| crystal | space group | system | method | remark | highest phonon wavenumber at q = 0 (without LO–TO splitting) [1/cm] | expt. |
|---|---|---|---|---|---|---|
| LaAgO3 | Ama2 | - | SevenNet-l3i5 (machine-learned potential) | without LO-TO splitting | 557 | - |
| M-carbon (C) | C2/m | - | LDA | without LO-TO splitting | 1416 | C (diamond, Fd-3m): highest zone-centre phonon 1332 cm⁻¹ (single crystal, Raman) |
| Al4Bi3Sb (aluminum bismuth antimonide) | I4mm | - | HSE06 | doubtful: it relaxed to a cell whose proportions differ from the given one's by over 8%; without LO-TO splitting | 335 | - |
| Ti4PtNiAl6 | Imm2 | - | EAM (force field) | without LO-TO splitting | 305 | - |
| intermetallic CaRh2Sn7 | I4/mmm | - | MACE-MPA-0 (machine-learned potential) | without LO-TO splitting | 163 | - |
| InAl2Sb3 (indium aluminum antimonide) | Imm2 | +2.25% shear strain between [010] and [100] | r2SCAN | without LO-TO splitting | 311 | - |
| intermetallic Y2LuZn6Al6 | Fmmm | - | PET-OMat-S (machine-learned potential) | without LO-TO splitting | 306 | - |
| Hf2WSi2Ge | Cmmm | - | HSE06 | without LO-TO splitting | 357 | - |
| niobium oxide arsenate | P4/nmm | - | PBEsol | without LO-TO splitting | 983 | - |
| Mo4Cr3WMn4Ga4 | P-43m | - | SevenNet-l3i5 (machine-learned potential) | without LO-TO splitting | 279 | - |
| intermetallic ZrIr2Co | P4/mmm | - | PET-OMat-S (machine-learned potential) | without LO-TO splitting | 223 | - |
| Ta4Ni | I4/m | - | PBEsol | without LO-TO splitting | 186 | - |
| intermetallic FePdPtAu5 | Pmm2 | - | PET-OMat-S (machine-learned potential) | not the ground state; without LO-TO splitting | 171 | - |
| BeMg2Zn2SeTe4 | Cm | - | PET-OMat-S+D3(BJ) (machine-learned potential) | without LO-TO splitting | 475 | - |
| intermetallic MnFe3PtNi | Pmm2 | - | PET-OMat-S (machine-learned potential) | without LO-TO splitting | 260 | - |
| CaWS4 (calcium tungsten sulfide) | I4_1/a | - | PET-MAD-S 1.6 (machine-learned potential) | without LO-TO splitting | 472 | - |